With HSE06-D3(BJ)//r²SCAN+rVV10, we obtain for the etch step (*O)3SiF + ClF3(g) → (*O)2SiF2 + *OClF2 (ClF3 breaking the Si-O back bond) on a-SiO2 with 4.1 F atoms/nm² (Si site with initial bond lengths Si-F 1.56 Å and Si-O 1.61, 1.62, 1.64 Å, breaking the 1.64 Å bond, 1.45 nm² cell) (remark: one edge is a state of the slab's back; one patch of a glass that a learned potential made; one site of one small amorphous model; the surface is metastable, as it has a lower form) a calculated gap of the thin slab with its surface states (before the step) of 7.63 eV, a highest occupied level of the slab (before the step, relative to vacuum) of -9.82 eV, a lowest unoccupied level of the slab (before the step, relative to vacuum) of -2.19 eV, a calculated gap of the thin slab with its surface states (at the transition state) of 4.59 eV and a calculated gap of the thin slab with its surface states (with the products adsorbed) of 4.72 eV. With HSE06-D3(BJ)//r²SCAN+rVV10, we obtain for the etch step (*N)2(*NH)SiF + HF(g) + NH3(g) → (*N)2SiF2 + *NH2 + NH3(g) (HF breaking the Si-N back bond (to *NH), with NH3 as the proton's relay) on amorphous Si3N4 substrate covered with NH2 at 4.3 per nm² and NH at 4.3 per nm² (Si site with initial bond lengths Si-F 1.61 Å and Si-N 1.70, 1.78, 1.82 Å, breaking the 1.70 Å bond, 1.16 nm² cell) (remark: one patch of a glass that a learned potential made; one site of one small amorphous model; other bonds change too; the saddle covers only a later part of the step; the saddle may be that of another motion; the surface is metastable, as it has a lower form) a calculated gap of the thin slab with its surface states (at the transition state) of 4.58 eV. With HSE06-D3(BJ)//r²SCAN+rVV10, we obtain for the etch step (*Ge)SiHCl2 + H2O(g) → *GeH + SiHCl2(OH)(g) (H2O breaking the last Si-Ge back bond) on H-covered Ge(111) with one adatom bound to each topmost Ge (periodic slab with a lateral area of 1.25 nm²) (remark: its k-points omit Γ, so the gap may be too wide) a calculated gap of the thin slab with its surface states (before the step) of 1.82 eV, a highest occupied level of the slab (before the step, relative to vacuum) of -5.11 eV, a lowest unoccupied level of the slab (before the step, relative to vacuum) of -3.29 eV, a calculated gap of the thin slab with its surface states (at the transition state) of 1.80 eV, a calculated gap of the thin slab with its surface states (after the step, with any gaseous product gone) of 1.82 eV and a highest occupied level of the slab (after the step, with any gaseous product gone, relative to vacuum) of -4.87 eV. With HSE06-D3(BJ)//r²SCAN+rVV10, we obtain for the reaction Si-H* + La(iPrCp)3 → Si-La(iPrCp)2* + iPrCpH (ligand exchange on a hydrogen-ended surface) on Si(100)-2×1 slab with the dangling bond of every dimer atom saturated by one H (periodic cell with a 1.18 nm² cross section) (remark: its k-points omit Γ, so the gap may be too wide) a calculated gap of the thin slab with its surface states (before the step) of 2.12 eV, a highest occupied level of the slab (before the step, relative to vacuum) of -5.50 eV, a lowest unoccupied level of the slab (before the step, relative to vacuum) of -3.38 eV, a calculated gap of the thin slab with its surface states (after the step, with any gaseous product gone) of 2.01 eV, a highest occupied level of the slab (after the step, with any gaseous product gone, relative to vacuum) of -4.72 eV and a lowest unoccupied level of the slab (after the step, with any gaseous product gone, relative to vacuum) of -2.71 eV. With r²SCAN+rVV10, we obtain for the etch step F2(g) → F (on a further Ge and a further Ge) + F (on the site's own Ge), with the surface's Ge-Ge and Ge-F parted, and Ge-F formed (the first reaction of F2 near the Ge-Ge back bond of (*Ge)(*Si)GeF2; once the site has reacted with 1 F2) on Si0.5Ge0.5(100)-(2×1), with one F on each dimer atom (at a site with one Ge that starts bonded to F at 1.72, F at 1.78, Si at 2.40 and Ge at 2.43 Å, 1.22 nm² cell) (remark: its k-points omit Γ, so the gap may be too wide; one random arrangement of the alloy) a calculated gap of the thin slab with its surface states (before the step) of 1.49 eV and a calculated gap of the thin slab with its surface states (with the products adsorbed) of 1.59 eV. With HSE06-D3(BJ)//r²SCAN+rVV10, we obtain for the etch step PF3(g) → F (on 1 Al) + PF2 (on 1 O) (PF3 breaking its P-F bond) on unpassivated surface of amorphous Al2O3 (periodic slab with a lateral area of 1.11 nm²) (remark: one patch of a glass that a learned potential made) a calculated gap of the thin slab with its surface states (before the step) of 5.36 eV, a highest occupied level of the slab (before the step, relative to vacuum) of -8.05 eV, a lowest unoccupied level of the slab (before the step, relative to vacuum) of -2.69 eV, a calculated gap of the thin slab with its surface states (at the transition state) of 5.05 eV and a calculated gap of the thin slab with its surface states (with the products adsorbed) of 5.52 eV.